Relaxed structures from a DFT study of these cases:
- ZrCl4 adsorbed on a full inhibitor layer of butanethiol (bound by BuSH → C4H9S* + ½ H2; 6.1 per nm²) on bare W(110)
- the reaction ZrCl4 → ZrCl3* + Cl* at a full inhibitor layer of butanethiol (bound by BuSH → C4H9S* + ½ H2; 6.1 per nm²) on bare W(110)
- the reaction [C4H9S]* + ZrCl4 → Cl* + [C4H9S]ZrCl3 at a full inhibitor layer of butanethiol (bound by BuSH → C4H9S* + ½ H2; 6.1 per nm²) on bare W(110)
- ZrCl4 adsorbed on a full inhibitor layer of butanethiol (bound by BuSH → C4H9S* + ½ H2; 6.1 per nm²), less one molecule per cell, on bare W(110)
- the reaction [C4H9S]* + ZrCl4 → Cl* + [C4H9S]ZrCl3* at a full inhibitor layer of butanethiol (bound by BuSH → C4H9S* + ½ H2; 6.1 per nm²), less one molecule per cell, on bare W(110)

They can include metastable forms and reference structures, such as a clean host or a free molecule. Learned potentials proposed many of the starting structures, and made any amorphous part.

A slab (C36Cl4H81S9W84Zr), relaxed in r2SCAN+rVV10 with the first 42 atoms held:
215
Lattice="12.9382 0 0 -5.9863 11.47 0 0 0 32.5" pbc="T T F"
W 3.862 0.273 6
W 11.586 0.819 6
W 6.373 1.365 6
W 1.159 1.912 6
W 8.883 2.458 6
W 3.669 3.004 6
W -1.545 3.55 6
W 6.179 4.096 6
W 0.965 4.643 6
W 8.69 5.189 6
W 3.476 5.735 6
W -1.738 6.281 6
W 5.986 6.827 6
W 0.772 7.374 6
W 8.497 7.92 6
W 3.283 8.466 6
W -1.931 9.012 6
W 5.793 9.558 6
W 0.579 10.104 6
W -4.635 10.651 6
W 3.09 11.197 6
W 0 0 8.235
W 7.724 0.546 8.235
W 2.51 1.092 8.235
W 10.235 1.639 8.235
W 5.021 2.185 8.235
W -0.193 2.731 8.235
W 7.531 3.277 8.235
W 2.317 3.823 8.235
W 10.042 4.37 8.235
W 4.828 4.916 8.235
W -0.386 5.462 8.235
W 7.338 6.008 8.235
W 2.124 6.554 8.235
W -3.09 7.101 8.235
W 4.635 7.647 8.235
W -0.579 8.193 8.235
W 7.145 8.739 8.235
W 1.931 9.285 8.235
W -3.283 9.832 8.235
W 4.441 10.378 8.235
W -0.772 10.924 8.235
W 3.857 0.275 10.449
W 8.878 2.466 10.448
W 3.683 2.997 10.444
W -4.624 10.651 10.446
W 11.589 0.819 10.483
W 6.383 1.353 10.452
W 1.164 1.913 10.495
W -1.545 3.557 10.499
W 6.17 4.102 10.456
W 0.971 4.639 10.493
W 8.692 5.185 10.457
W 3.471 5.739 10.506
W -1.75 6.288 10.453
W 5.988 6.83 10.477
W 0.752 7.361 10.484
W 8.489 7.92 10.455
W 3.275 8.449 10.473
W -1.925 9.011 10.452
W 5.792 9.562 10.496
W 0.578 10.098 10.465
W 3.103 11.205 10.491
W 7.712 0.55 12.619
W 2.517 1.098 12.623
W 5.019 2.166 12.635
W -0.204 2.709 12.615
W 7.522 3.266 12.626
W 10.038 4.367 12.624
W 4.852 4.897 12.625
W -3.098 7.097 12.624
W -0.592 8.205 12.635
W 7.16 8.744 12.612
W -3.278 9.822 12.632
W 4.391 10.289 12.631
W -0.789 10.925 12.643
W 2.351 3.783 12.743
W 7.339 5.994 12.658
W 2.117 6.605 12.678
W 1.887 9.289 12.666
W 10.2 1.636 12.766
W -0.43 5.48 12.779
W 4.638 7.611 12.805
W -5.962 11.436 12.76
S 11.246 0.236 14.436
S 9.049 3.048 14.511
S 4.238 3.43 14.549
S 0.668 4.11 14.451
S -1.563 6.888 14.52
S 6.577 7.362 14.53
S 0.794 10.632 14.485
S -4.142 11.1 14.517
S 3.33 6.806 14.758
H 3.693 0.556 15.75
H 6.885 1.231 15.73
H 2.484 8.901 15.702
H 6.225 3.996 15.773
H 9.101 5.112 15.755
H 8.451 8.157 15.818
H -1.423 8.917 15.814
H 8.358 0.259 15.948
H 10.637 4.234 15.91
C 7.265 0.23 15.952
C 2.625 0.503 15.982
H 2.224 1.52 15.987
C 5.166 4.132 16.016
C 9.548 4.134 15.955
H 4.938 5.2 16.029
C -1.031 7.912 16
H 0.061 7.955 15.966
C 3.216 8.157 16.025
C 7.374 8.165 16.012
H 4.202 8.632 16.018
H 7.033 9.204 16.011
C 11.657 0.852 16.142
H -0.196 0.964 16.125
H 11.206 1.845 16.177
C 1.053 4.69 16.183
H 2.141 4.771 16.195
H 0.635 5.697 16.216
H 0.94 2.812 17.233
H 7.977 3.419 17.228
H 7.354 6.396 17.23
H -2.656 7.258 17.239
H -3.217 10.214 17.205
H 5.653 10.452 17.209
H -0.378 11.125 17.191
C 0.718 11.128 17.239
H 4.122 11.304 17.238
H 5.08 2.399 17.288
H 3.647 3.401 17.348
C 4.743 3.442 17.297
C 9.068 3.52 17.254
H -0.556 3.729 17.252
C 0.534 3.827 17.31
C -1.561 7.303 17.283
H 5.893 7.354 17.338
C 6.986 7.429 17.279
H 1.016 10.077 17.334
C -3.657 11.218 17.264
C 5.206 11.45 17.287
H 9.456 2.498 17.351
H -1.223 6.263 17.365
H 1.836 7.303 17.447
C 2.901 7.558 17.388
H -4.739 11.063 17.36
H 3.439 6.608 17.5
H 3.93 0.601 18.424
H 6.835 1.473 18.394
H 9.061 5.346 18.395
H 2.783 9.439 18.441
C 7.168 0.431 18.471
C 2.846 0.471 18.504
H 8.264 0.474 18.476
H 2.43 1.486 18.527
C 5.268 4.157 18.54
H 6.358 4.244 18.478
C 9.485 4.339 18.47
H 10.573 4.474 18.458
H 4.893 5.187 18.541
C -1.124 8.077 18.525
H -0.03 8.147 18.537
C 7.514 8.114 18.536
H 8.606 8.192 18.476
H 4.353 8.677 18.501
H -1.484 9.11 18.453
C 11.579 0.627 18.617
H -0.272 0.762 18.642
C 3.278 8.468 18.551
H 7.147 9.146 18.561
H 11.159 1.639 18.651
C 0.929 4.441 18.655
H 2.021 4.538 18.695
H 0.542 5.465 18.706
C 4.874 3.463 19.837
C 9.072 3.693 19.784
H 7.482 6.364 19.826
H -2.702 7.377 19.85
C -1.611 7.44 19.821
C 7.112 7.393 19.815
H -3.061 10.207 19.811
C -3.483 11.216 19.799
H -0.402 11.25 19.81
C 0.69 11.291 19.777
C 5.142 11.316 19.843
H 5.272 2.445 19.879
H 0.84 2.632 19.857
H 9.521 2.704 19.901
H 3.787 3.391 19.929
H -0.654 3.569 19.865
C 0.437 3.648 19.858
H 7.988 3.574 19.858
H -1.225 6.423 19.932
H 6.023 7.346 19.914
C 2.933 7.858 19.903
H 1.058 10.268 19.895
H 5.58 10.315 19.862
H -4.565 11.117 19.921
H 4.055 11.2 19.864
H 3.431 6.893 20.034
H 1.857 7.683 19.995
H 7.016 0.398 20.64
H 9.4 4.314 20.623
H 2.89 0.28 20.669
H 5.249 4.003 20.709
H 7.505 7.894 20.702
H -1.288 8.012 20.693
H 3.237 8.506 20.728
H 11.421 0.357 20.763
H 0.736 4.124 20.794
Cl 9.052 1.642 22.74
Cl 7.259 5.061 22.811
Cl -1.828 4.915 22.864
Zr 9.13 3.848 23.532
Cl 9.096 3.781 25.859

A slab (C36Cl4H81S9W84Zr), relaxed in r2SCAN+rVV10 with the first 42 atoms held:
215
Lattice="12.9382 0 0 -5.9863 11.47 0 0 0 32.5" pbc="T T F"
W 3.862 0.273 6
W 11.586 0.819 6
W 6.373 1.365 6
W 1.159 1.912 6
W 8.883 2.458 6
W 3.669 3.004 6
W -1.545 3.55 6
W 6.179 4.096 6
W 0.965 4.643 6
W 8.69 5.189 6
W 3.476 5.735 6
W -1.738 6.281 6
W 5.986 6.827 6
W 0.772 7.374 6
W 8.497 7.92 6
W 3.283 8.466 6
W -1.931 9.012 6
W 5.793 9.558 6
W 0.579 10.104 6
W -4.635 10.651 6
W 3.09 11.197 6
W 0 0 8.235
W 7.724 0.546 8.235
W 2.51 1.092 8.235
W 10.235 1.639 8.235
W 5.021 2.185 8.235
W -0.193 2.731 8.235
W 7.531 3.277 8.235
W 2.317 3.823 8.235
W 10.042 4.37 8.235
W 4.828 4.916 8.235
W -0.386 5.462 8.235
W 7.338 6.008 8.235
W 2.124 6.554 8.235
W -3.09 7.101 8.235
W 4.635 7.647 8.235
W -0.579 8.193 8.235
W 7.145 8.739 8.235
W 1.931 9.285 8.235
W -3.283 9.832 8.235
W 4.441 10.378 8.235
W -0.772 10.924 8.235
W 3.857 0.275 10.449
W 8.877 2.466 10.448
W 3.683 2.997 10.444
W -4.624 10.651 10.446
W 11.589 0.819 10.484
W 6.382 1.353 10.452
W 1.164 1.913 10.496
W -1.544 3.557 10.5
W 6.169 4.103 10.456
W 0.971 4.639 10.493
W 8.692 5.185 10.457
W 3.471 5.739 10.506
W -1.75 6.288 10.453
W 5.988 6.83 10.477
W 0.752 7.361 10.484
W 8.489 7.92 10.455
W 3.275 8.449 10.473
W -1.925 9.011 10.452
W 5.792 9.562 10.497
W 0.578 10.098 10.465
W 3.104 11.204 10.491
W 7.713 0.55 12.618
W 2.518 1.098 12.622
W 5.019 2.165 12.636
W -0.204 2.709 12.616
W 7.521 3.266 12.626
W 10.037 4.367 12.623
W 4.852 4.898 12.624
W -3.098 7.096 12.624
W -0.592 8.204 12.634
W 7.161 8.744 12.613
W -3.277 9.822 12.631
W 4.392 10.291 12.633
W -0.789 10.925 12.643
W 2.35 3.782 12.745
W 7.339 5.995 12.658
W 2.117 6.604 12.678
W 1.887 9.289 12.667
W 10.198 1.636 12.766
W -0.431 5.479 12.78
W 4.637 7.612 12.805
W -5.961 11.434 12.762
S 11.248 0.239 14.437
S 9.048 3.051 14.512
S 4.238 3.431 14.549
S 0.669 4.111 14.454
S -1.561 6.889 14.52
S 6.579 7.361 14.532
S 0.796 10.635 14.484
S -4.143 11.102 14.514
S 3.327 6.806 14.758
H 3.679 0.583 15.748
H 6.913 1.238 15.723
H 2.451 8.883 15.715
H 6.224 4.001 15.77
H 9.097 5.119 15.75
H 8.459 8.131 15.824
H -1.4 8.92 15.812
H 10.633 4.244 15.908
C 7.271 0.23 15.953
H 8.364 0.236 15.961
C 2.613 0.512 15.981
H 2.196 1.523 15.988
C 5.166 4.134 16.014
C 9.545 4.141 15.954
H 4.934 5.201 16.029
C -1.018 7.911 15.998
H 0.075 7.943 15.962
C 3.201 8.152 16.029
C 7.381 8.161 16.013
H 4.177 8.647 16.016
H 7.06 9.206 16.004
C 11.649 0.847 16.148
H -0.205 0.975 16.132
H 11.184 1.832 16.191
C 1.047 4.688 16.187
H 2.136 4.766 16.205
H 0.633 5.695 16.22
H 0.923 2.81 17.236
H 7.975 3.424 17.225
H -0.57 3.731 17.248
H 7.311 6.396 17.235
H -2.647 7.279 17.242
H -3.196 10.225 17.202
H 5.675 10.439 17.202
C 0.698 11.143 17.235
H -0.398 11.174 17.179
H 4.131 11.267 17.239
H 5.084 2.398 17.284
H 3.65 3.4 17.35
C 4.746 3.442 17.296
C 9.065 3.531 17.255
C 0.52 3.825 17.311
C -1.552 7.308 17.282
H 5.877 7.395 17.339
C 6.972 7.439 17.282
H 0.963 10.084 17.329
C -3.657 11.22 17.261
C 5.213 11.429 17.286
H 9.46 2.513 17.359
H -1.23 6.263 17.36
H 1.853 7.246 17.448
C 2.906 7.542 17.391
H -4.735 11.042 17.353
H 3.481 6.613 17.503
H 3.907 0.643 18.423
H 6.861 1.48 18.397
H 9.037 5.363 18.386
H 2.709 9.415 18.444
C 7.163 0.429 18.473
H 8.259 0.439 18.484
C 2.827 0.482 18.503
H 2.383 1.485 18.53
C 5.276 4.154 18.538
H 6.366 4.236 18.475
C 9.474 4.361 18.466
H 10.559 4.51 18.452
H 4.906 5.186 18.54
C -1.099 8.072 18.523
H -0.003 8.118 18.534
C 7.517 8.111 18.537
H 8.61 8.163 18.477
H 4.309 8.719 18.506
H -1.436 9.112 18.452
C 11.578 0.604 18.62
H -0.275 0.751 18.646
C 3.245 8.466 18.554
H 7.177 9.153 18.561
H 11.145 1.61 18.66
C 0.911 4.437 18.659
H 2.003 4.528 18.704
H 0.528 5.463 18.708
C 4.881 3.462 19.836
C 9.071 3.717 19.783
H 7.439 6.364 19.829
C -1.597 7.446 19.821
C 7.097 7.403 19.818
H -3.029 10.217 19.803
C -3.48 11.213 19.795
H -0.435 11.287 19.797
C 0.658 11.297 19.773
C 5.15 11.281 19.843
H 5.271 2.441 19.876
H 0.805 2.627 19.858
H 9.538 2.737 19.907
H 3.793 3.398 19.931
H -0.684 3.572 19.859
C 0.407 3.646 19.858
H 7.989 3.577 19.857
H -1.235 6.42 19.932
H -2.69 7.408 19.851
H 6.008 7.386 19.918
C 2.924 7.841 19.906
H 0.995 10.263 19.887
H 5.603 10.286 19.858
H -4.559 11.082 19.918
H 4.065 11.148 19.86
H 3.464 6.899 20.038
H 1.857 7.619 19.995
H 6.994 0.39 20.64
H 9.385 4.349 20.619
H 2.878 0.285 20.668
H 5.262 3.998 20.707
H 7.505 7.894 20.704
H -1.26 8.011 20.692
H 3.197 8.501 20.731
H 11.42 0.322 20.765
H 0.703 4.119 20.796
Cl 8.992 1.611 22.692
Cl 7.273 5.067 22.825
Cl -1.818 4.834 22.885
Zr 9.115 3.799 23.527
Cl 9.071 3.684 25.851

A slab (C32Cl4H72S8W84Zr), relaxed in r2SCAN+rVV10 with the first 42 atoms held:
201
Lattice="12.9382 0 0 -5.9863 11.47 0 0 0 32.5" pbc="T T F"
W 3.862 0.273 6
W 11.586 0.819 6
W 6.373 1.365 6
W 1.159 1.912 6
W 8.883 2.458 6
W 3.669 3.004 6
W -1.545 3.55 6
W 6.179 4.096 6
W 0.965 4.643 6
W 8.69 5.189 6
W 3.476 5.735 6
W -1.738 6.281 6
W 5.986 6.827 6
W 0.772 7.374 6
W 8.497 7.92 6
W 3.283 8.466 6
W -1.931 9.012 6
W 5.793 9.558 6
W 0.579 10.104 6
W -4.635 10.651 6
W 3.09 11.197 6
W 0 0 8.235
W 7.724 0.546 8.235
W 2.51 1.092 8.235
W 10.235 1.639 8.235
W 5.021 2.185 8.235
W -0.193 2.731 8.235
W 7.531 3.277 8.235
W 2.317 3.823 8.235
W 10.042 4.37 8.235
W 4.828 4.916 8.235
W -0.386 5.462 8.235
W 7.338 6.008 8.235
W 2.124 6.554 8.235
W -3.09 7.101 8.235
W 4.635 7.647 8.235
W -0.579 8.193 8.235
W 7.145 8.739 8.235
W 1.931 9.285 8.235
W -3.283 9.832 8.235
W 4.441 10.378 8.235
W -0.772 10.924 8.235
W 3.859 0.276 10.454
W 11.583 0.814 10.485
W 6.377 1.356 10.459
W 1.167 1.912 10.492
W 8.879 2.467 10.458
W 3.684 3.002 10.456
W -1.549 3.558 10.492
W 6.171 4.103 10.458
W 0.957 4.628 10.479
W 8.694 5.187 10.454
W 3.464 5.727 10.497
W -1.747 6.294 10.456
W 5.982 6.826 10.466
W 0.771 7.359 10.497
W 8.486 7.919 10.459
W 3.278 8.457 10.454
W -1.921 9.008 10.458
W 5.8 9.567 10.489
W 0.58 10.1 10.467
W -4.624 10.651 10.458
W 3.094 11.207 10.489
W 7.712 0.549 12.619
W 2.519 1.086 12.622
W 5.021 2.17 12.644
W -0.219 2.688 12.607
W 7.514 3.27 12.635
W 10.032 4.374 12.622
W 4.83 4.928 12.647
W 2.163 6.618 12.615
W -3.102 7.093 12.644
W -0.569 8.201 12.647
W 7.154 8.73 12.619
W -3.281 9.813 12.635
W 4.395 10.302 12.62
W 7.338 5.997 12.653
W 4.631 7.618 12.697
W 1.907 9.269 12.697
W -0.782 10.918 12.653
W 10.204 1.636 12.776
W 2.346 3.796 12.771
W -0.424 5.474 12.771
W 6.965 11.442 12.775
S 11.176 0.141 14.434
S 0.594 4.029 14.406
S 9.049 3.121 14.532
S 4.123 3.476 14.52
S -1.529 6.902 14.52
S 6.379 7.268 14.497
S 0.789 10.656 14.496
S -4.123 11.105 14.532
H 6.57 1.248 15.702
H 8.304 8.037 15.702
H 3.774 0.41 15.768
H 5.83 4.533 15.845
H 8.856 5.173 15.767
H -1.381 8.904 15.846
C 7.126 0.335 15.939
H 8.193 0.569 15.918
C 7.238 8.109 15.94
H 6.953 9.164 15.92
C 2.703 0.468 15.988
H 2.406 1.519 15.975
C 9.402 4.251 15.986
C 4.76 4.395 16.029
H 10.472 4.474 15.971
H 4.273 5.374 16.023
C -1.006 7.892 16.028
H 0.087 7.914 16.018
C 0.67 4.15 16.245
C 5.086 11.437 16.272
H 4.808 9.305 16.354
H 3.322 10.209 16.362
H 1.734 4.194 16.484
H 0.22 5.114 16.486
H 10.597 0.89 16.612
H 0.417 2.05 16.599
H -1.076 2.958 16.601
H 6.126 11.44 16.61
C 4.343 10.211 16.754
C -0.031 2.995 16.927
H 4.878 2.583 17.17
H 7.88 3.387 17.225
H 7.169 6.379 17.209
H -2.662 7.155 17.173
C 6.877 7.436 17.247
H -3.346 10.186 17.223
H -0.363 10.95 17.211
C 0.711 11.173 17.246
C 4.482 3.599 17.287
C 8.958 3.585 17.273
C -1.577 7.276 17.287
C -3.669 11.234 17.273
H 9.437 2.601 17.359
H 3.401 3.486 17.427
H -1.176 6.265 17.425
H 5.789 7.441 17.376
H 1.214 10.208 17.371
H -4.763 11.203 17.359
H 6.461 1.546 18.328
H 8.628 8.061 18.326
C 4.334 10.183 18.283
H 3.987 0.486 18.422
C 7.003 0.601 18.441
H 8.065 0.87 18.422
C 0.039 3.107 18.449
H 6.166 4.292 18.434
H 8.829 5.4 18.42
C 7.54 8.116 18.441
H -1.742 9.088 18.436
H 7.298 9.184 18.422
C 2.896 0.436 18.513
H 2.554 1.476 18.546
C 5.077 4.239 18.539
C 9.289 4.41 18.511
H 10.37 4.587 18.542
H 4.054 8.046 18.507
C -1.283 8.098 18.538
H 2.558 8.963 18.515
H 4.732 5.276 18.619
H -0.204 8.274 18.616
H 5.366 10.191 18.651
H 3.876 11.104 18.66
H 1.087 3.154 18.763
H -0.402 4.058 18.765
Cl 1.854 6.102 18.824
C 3.599 8.978 18.844
H -0.212 0.997 18.869
H 11.221 1.911 18.871
C -0.661 1.953 19.148
H 5.005 2.423 19.731
H -2.855 7.194 19.737
C 4.708 3.472 19.802
H 7.76 3.591 19.822
C 8.842 3.747 19.807
H 7.342 6.45 19.824
C -1.787 7.415 19.803
C 7.118 7.519 19.776
H -3.11 10.169 19.82
H -0.378 11.14 19.825
C -3.472 11.2 19.808
C 0.677 11.423 19.775
H 9.314 2.77 19.933
H 6.043 7.632 19.931
H 3.608 8.984 19.939
H 1.263 10.515 19.928
H -4.557 11.166 19.932
H 3.624 3.486 19.962
H -1.273 6.46 19.959
H -0.602 2.049 20.234
H 6.868 0.625 20.611
H 7.627 8.005 20.611
H 2.931 0.241 20.677
H 5.18 3.899 20.687
H 9.104 4.355 20.676
H -1.623 8.029 20.688
Zr 1.982 6.31 21.166
Cl 4.202 6.352 21.906
Cl 1.004 8.303 21.908
Cl 0.846 4.446 22.017

A slab (C32Cl4H72S8W84Zr), relaxed in r2SCAN+rVV10 with the first 42 atoms held:
201
Lattice="12.9382 0 0 -5.9863 11.47 0 0 0 32.5" pbc="T T F"
W 3.862 0.273 6
W 11.586 0.819 6
W 6.373 1.365 6
W 1.159 1.912 6
W 8.883 2.458 6
W 3.669 3.004 6
W -1.545 3.55 6
W 6.179 4.096 6
W 0.965 4.643 6
W 8.69 5.189 6
W 3.476 5.735 6
W -1.738 6.281 6
W 5.986 6.827 6
W 0.772 7.374 6
W 8.497 7.92 6
W 3.283 8.466 6
W -1.931 9.012 6
W 5.793 9.558 6
W 0.579 10.104 6
W -4.635 10.651 6
W 3.09 11.197 6
W 0 0 8.235
W 7.724 0.546 8.235
W 2.51 1.092 8.235
W 10.235 1.639 8.235
W 5.021 2.185 8.235
W -0.193 2.731 8.235
W 7.531 3.277 8.235
W 2.317 3.823 8.235
W 10.042 4.37 8.235
W 4.828 4.916 8.235
W -0.386 5.462 8.235
W 7.338 6.008 8.235
W 2.124 6.554 8.235
W -3.09 7.101 8.235
W 4.635 7.647 8.235
W -0.579 8.193 8.235
W 7.145 8.739 8.235
W 1.931 9.285 8.235
W -3.283 9.832 8.235
W 4.441 10.378 8.235
W -0.772 10.924 8.235
W 3.859 0.275 10.455
W 11.583 0.814 10.482
W 6.375 1.357 10.46
W 1.168 1.912 10.487
W 8.881 2.467 10.462
W 3.682 3.004 10.462
W -1.549 3.559 10.487
W 6.171 4.102 10.461
W 0.957 4.628 10.481
W 8.693 5.187 10.455
W 3.464 5.726 10.497
W -1.744 6.293 10.462
W 5.983 6.825 10.465
W 0.77 7.359 10.497
W 8.488 7.919 10.46
W 3.277 8.457 10.451
W -1.922 9.007 10.461
W 5.8 9.566 10.484
W 0.579 10.1 10.466
W -4.626 10.653 10.462
W 3.093 11.207 10.484
W 7.712 0.555 12.616
W 2.516 1.085 12.62
W 5.017 2.173 12.649
W -0.224 2.679 12.601
W 7.515 3.269 12.644
W 10.032 4.371 12.621
W 4.825 4.93 12.646
W 2.162 6.617 12.614
W -3.099 7.091 12.649
W -0.566 8.197 12.646
W 7.159 8.732 12.615
W -3.282 9.813 12.643
W 4.405 10.317 12.613
W 7.337 5.997 12.651
W 4.634 7.624 12.69
W 1.911 9.274 12.69
W -0.782 10.918 12.651
W 10.21 1.631 12.77
W 2.33 3.804 12.781
W -0.409 5.464 12.781
W 6.958 11.444 12.771
S 0.558 3.969 14.433
S 11.166 0.125 14.466
S 9.061 3.142 14.545
S 4.121 3.481 14.527
S -1.524 6.902 14.525
S 6.381 7.28 14.492
S 0.797 10.666 14.492
S -4.112 11.126 14.545
H 3.806 0.452 15.743
H 6.601 1.255 15.715
H 8.864 5.219 15.75
H 8.29 8.095 15.702
H 5.853 4.587 15.787
H -1.356 8.946 15.793
C 7.154 0.338 15.94
H 8.222 0.565 15.906
C 7.221 8.157 15.929
H 6.922 9.206 15.886
C 2.739 0.505 15.978
H 2.435 1.555 15.96
C 9.401 4.295 15.986
C 4.789 4.439 15.997
H 10.473 4.51 15.979
H 4.287 5.41 15.978
C -0.992 7.935 16
H 0.101 7.942 15.987
H 4.631 9.019 15.972
H 3.148 9.918 15.958
C 4.897 11.135 16.243
C 0.517 3.893 16.283
H 0.234 1.768 16.436
H -1.255 2.685 16.437
C 4.12 9.856 16.457
H 1.565 3.902 16.591
H 0.057 4.833 16.597
H 10.373 0.531 16.673
H 5.899 11.084 16.677
C -0.229 2.684 16.82
H 5 2.676 17.202
H 7.868 3.449 17.225
H 7.182 6.453 17.229
H -2.658 7.289 17.187
C 6.852 7.498 17.24
H -3.304 10.235 17.232
H -0.326 10.958 17.22
C 0.751 11.162 17.244
C 8.945 3.65 17.279
C 4.551 3.674 17.282
C -1.566 7.36 17.278
H 5.762 7.468 17.343
H 1.239 10.188 17.343
C -3.611 11.288 17.278
H 9.427 2.67 17.386
H 3.476 3.512 17.425
H -1.208 6.334 17.419
H -4.703 11.276 17.391
H 3.678 7.431 17.808
H 2.175 8.33 17.752
C 3.938 9.583 17.948
C 3.163 8.304 18.217
H 4.088 0.492 18.396
H 8.141 0.808 18.432
H 6.543 1.505 18.388
C -0.224 2.693 18.35
H 6.182 4.558 18.374
H 8.78 5.479 18.401
C 7.451 8.219 18.444
H 8.543 8.213 18.364
H -1.569 9.208 18.387
H 7.161 9.275 18.412
H 4.92 9.53 18.432
H 3.424 10.432 18.413
C 2.997 0.493 18.497
C 7.076 0.551 18.458
H 2.703 1.547 18.51
C 5.106 4.397 18.506
C 9.258 4.499 18.507
H 10.335 4.698 18.542
C -1.204 8.182 18.512
H 4.657 5.394 18.569
H -0.114 8.257 18.592
H 12.421 0.567 18.71
H 10.928 1.502 18.694
H 0.813 2.706 18.702
H -0.664 3.632 18.702
C 11.978 1.525 18.992
Cl 1.589 5.542 19.27
H 3.023 8.138 19.287
H -2.862 7.505 19.749
H 5.307 2.647 19.782
C 4.843 3.637 19.798
H 7.746 3.627 19.801
C 8.818 3.841 19.808
H 7.313 6.556 19.838
C -1.772 7.578 19.787
C 7.016 7.606 19.769
H -3.101 10.248 19.827
H -0.302 11.078 19.837
C -3.393 11.301 19.808
C 0.761 11.329 19.775
H -1.401 6.557 19.927
H 5.928 7.643 19.875
H 1.321 10.395 19.875
H 9.342 2.895 19.965
H 3.771 3.494 19.952
H -4.476 11.344 19.95
H 12.011 1.601 20.081
H 6.992 0.489 20.632
H 7.453 8.134 20.619
H 3.061 0.323 20.663
H 5.23 4.174 20.666
H 9.029 4.48 20.668
H -1.504 8.162 20.668
Zr 1.061 5.616 21.558
Cl -0.943 4.445 21.901
Cl 1.023 7.859 22.234
Cl 2.736 4.518 22.757
